With scalar-relativistic LDA, we obtain for an isolated pair of neutral Sn and W atoms (lowest electronic state found, relative to the separate atoms) (remark: not checked against measurements) an interaction energy (0.9 Å apart) of 440.6 eV and an interaction energy (1 Å apart) of 277.2 eV.
Calculations on a free pair of neutral silicon and nickel atoms (zero of energy at infinitely separated atoms, lowest electronic state obtained) with scalar-relativistic Hartree-Fock (remark: not checked against measurements) yield an interaction energy (0.2 Å apart) of 7486.7 eV, an interaction energy (0.25 Å apart) of 4750.8 eV, an interaction energy (0.3 Å apart) of 3098.6 eV, an interaction energy (0.35 Å apart) of 2101.0 eV, an interaction energy (0.4 Å apart) of 1466.9 eV and an interaction energy (0.45 Å apart) of 1051.5 eV.
Calculations on a free pair of neutral iron and tantalum atoms (zero of energy at infinitely separated atoms, lowest electronic state obtained) with scalar-relativistic MP2 (remark: not checked against measurements; lacks spin-orbit coupling, which matters here) yield an interaction energy (1 Å apart) of 116.2 eV and an interaction energy (1.1 Å apart) of 64.06 eV.
Calculations on a free pair of neutral neon and lead atoms (zero of energy at infinitely separated atoms, lowest electronic state obtained) with scalar-relativistic CCSD(T) (remark: not checked against measurements; lacks spin-orbit coupling, which matters here) yield an interaction energy (0.9 Å apart) of 169.1 eV, an interaction energy (1 Å apart) of 109.7 eV, an interaction energy (1.1 Å apart) of 70.12 eV, an interaction energy (1.2 Å apart) of 44.84 eV, an interaction energy (1.3 Å apart) of 28.83 eV and an interaction energy (1.4 Å apart) of 18.68 eV.
Calculations on a free pair of neutral chlorine and iridium atoms (zero of energy at infinitely separated atoms, lowest electronic state obtained) with scalar-relativistic r²SCAN (remark: not checked against measurements) yield an interaction energy (0.3 Å apart) of 7615.6 eV, an interaction energy (0.35 Å apart) of 5103.5 eV, an interaction energy (0.4 Å apart) of 3531.0 eV, an interaction energy (0.45 Å apart) of 2489.8 eV, an interaction energy (0.5 Å apart) of 1792.6 eV and an interaction energy (0.6 Å apart) of 992.4 eV.
Calculations on a free pair of neutral germanium and tin atoms (zero of energy at infinitely separated atoms, lowest electronic state obtained) with scalar-relativistic ωB97M-V (remark: not checked against measurements) yield an interaction energy (2.2 Å apart) of -1.662 eV.
Calculations on an isolated pair of neutral V and Fe atoms (lowest electronic state found, relative to the separate atoms) with scalar-relativistic ωB97M-V (remark: not checked against measurements) yield an interaction energy (0.2 Å apart) of 11051.9 eV, an interaction energy (0.25 Å apart) of 6736.4 eV, an interaction energy (0.3 Å apart) of 4307.5 eV, an interaction energy (0.35 Å apart) of 2896.5 eV, an interaction energy (0.4 Å apart) of 2042.8 eV and an interaction energy (0.45 Å apart) of 1488.8 eV.
Calculations on a free pair of neutral selenium and cesium atoms (zero of energy at infinitely separated atoms, lowest electronic state obtained) with scalar-relativistic Hartree-Fock (remark: not checked against measurements) yield an interaction energy (2.2 Å apart) of 2.551 eV, an interaction energy (2.4 Å apart) of 0.482 eV and an interaction energy (2.6 Å apart) of -0.640 eV.
With scalar-relativistic MP2, we obtain for an isolated pair of neutral Ge and Nb atoms (lowest electronic state found, relative to the separate atoms) (remark: not checked against measurements) an interaction energy (0.4 Å apart) of 3891.3 eV, an interaction energy (0.45 Å apart) of 2788.2 eV, an interaction energy (0.5 Å apart) of 2064.4 eV, an interaction energy (0.6 Å apart) of 1097.5 eV, an interaction energy (0.7 Å apart) of 613.6 eV and an interaction energy (0.8 Å apart) of 367.7 eV.
Calculations on an isolated pair of neutral He and I atoms (lowest electronic state found, relative to the separate atoms) with scalar-relativistic Hartree-Fock (remark: not checked against measurements) yield an interaction energy (0.35 Å apart) of 644.0 eV, an interaction energy (0.4 Å apart) of 463.5 eV, an interaction energy (0.45 Å apart) of 345.2 eV, an interaction energy (0.5 Å apart) of 264.4 eV, an interaction energy (0.6 Å apart) of 162.4 eV and an interaction energy (0.7 Å apart) of 101.5 eV.
Calculations on a free pair of neutral fluorine and chromium atoms (zero of energy at infinitely separated atoms, lowest electronic state obtained) with scalar-relativistic LDA (remark: not checked against measurements) yield an interaction energy (1.5 Å apart) of -4.754 eV.
With scalar-relativistic r²SCAN, we obtain for a free pair of neutral sodium and potassium atoms (zero of energy at infinitely separated atoms, lowest electronic state obtained) (remark: not checked against measurements) an interaction energy (0.9 Å apart) of 85.30 eV, an interaction energy (1 Å apart) of 60.82 eV, an interaction energy (1.1 Å apart) of 43.46 eV, an interaction energy (1.2 Å apart) of 30.59 eV, an interaction energy (1.3 Å apart) of 21.23 eV and an interaction energy (1.4 Å apart) of 14.65 eV.
With scalar-relativistic MP2, we obtain for a free pair of neutral selenium and tungsten atoms (zero of energy at infinitely separated atoms, lowest electronic state obtained) (remark: not checked against measurements) an interaction energy (0.6 Å apart) of 1549.8 eV, an interaction energy (0.7 Å apart) of 855.2 eV, an interaction energy (0.8 Å apart) of 503.0 eV and an interaction energy (0.9 Å apart) of 308.0 eV.
With scalar-relativistic MP2, we obtain for an isolated pair of neutral N and Cd atoms (lowest electronic state found, relative to the separate atoms) (remark: not checked against measurements) an interaction energy (1.6 Å apart) of 2.983 eV, an interaction energy (1.8 Å apart) of 1.520 eV, an interaction energy (2 Å apart) of 0.619 eV and an interaction energy (2.2 Å apart) of 0.347 eV.
With scalar-relativistic ωB97M-V, we obtain for a free pair of neutral zinc and xenon atoms (zero of energy at infinitely separated atoms, lowest electronic state obtained) (remark: not checked against measurements) an interaction energy (0.3 Å apart) of 9710.7 eV, an interaction energy (0.35 Å apart) of 6543.7 eV, an interaction energy (0.4 Å apart) of 4610.1 eV, an interaction energy (0.45 Å apart) of 3251.4 eV, an interaction energy (0.5 Å apart) of 2330.6 eV and an interaction energy (0.6 Å apart) of 1294.2 eV.
With scalar-relativistic LDA, we obtain for an isolated pair of neutral Sn and Ta atoms (lowest electronic state found, relative to the separate atoms) (remark: not checked against measurements; lacks spin-orbit coupling, which matters here) an interaction energy (1.1 Å apart) of 176.2 eV, an interaction energy (1.2 Å apart) of 114.8 eV, an interaction energy (1.3 Å apart) of 74.66 eV, an interaction energy (1.4 Å apart) of 48.44 eV, an interaction energy (1.5 Å apart) of 31.21 eV and an interaction energy (1.6 Å apart) of 19.73 eV.